DFT results

r2SCAN predicts that Ca₄La₄IrRu (I4/mmm) (+0.5% equibiaxial strain in (001)) (remark: without LO-TO splitting) has a highest Γ-point phonon frequency of 210 1/cm.
optPBE-vdW gives PtSSe (C2/m) (remark: without LO-TO splitting) a highest Γ-point phonon frequency of 312 1/cm.
HSE06 predicts that Ca₂NiPt₃ (R-3m) (remark: without LO-TO splitting) has a highest Γ-point phonon frequency of 244 1/cm.
PBEsol gives TaNbCo₃Cu (R3m) (+3% equibiaxial strain in (0001)) (remark: without LO-TO splitting) a highest Γ-point phonon frequency of 386 1/cm.
PET-OMat-S (machine-learned potential) predicts that CaReF₆ (R-3) (+2% equibiaxial strain in (11-20), other strain components zero) (remark: without LO-TO splitting) has a highest Γ-point phonon frequency of 637 1/cm.
PBEsol gives Cs₂MgSnCl₆ (Fm-3m) (remark: without LO-TO splitting) a highest Γ-point phonon frequency of 272 1/cm.
PBEsol predicts that BaRu2GeP (I4mm) (remark: without LO-TO splitting) has a highest Γ-point phonon frequency of 380 1/cm.
HSE06 predicts that Ir₂In₂B (Immm) (P = 1.5 GPa) (remark: without LO-TO splitting) has a highest Γ-point phonon frequency of 628 1/cm.
PET-OMat-S (machine-learned potential) gives Ga₃AlAsBi₃ (Pmm2) (remark: without LO-TO splitting) a highest Γ-point phonon frequency of 291 1/cm.
PBEsol gives TaVIr₆Al₄ (I4/mmm) (remark: without LO-TO splitting) a highest Γ-point phonon frequency of 400 1/cm.
HSE06 predicts that ScZrRuFe (F-43m) (-0.75% equibiaxial strain in (001)) (remark: without LO-TO splitting) has a highest Γ-point phonon frequency of 282 1/cm.
PET-OMAD-S (machine-learned potential) gives Zr₂N₂S (I4/mmm) (remark: without LO-TO splitting) a highest Γ-point phonon frequency of 616 1/cm.